Computed values

orthorhombic antipolar HfO2 (space group No. 61, Pbca) containing terbium on 12.5% of its cation sites and charge-balancing oxygen vacancies on 3.12% of its O sites, fully relaxed Hf28Tb4O62 supercell, one special quasi-random structure; DFT (r2SCAN) (remark: not checked against measurements; 4f levels left out); calculated energy gap (counting any defect levels): 4.36 eV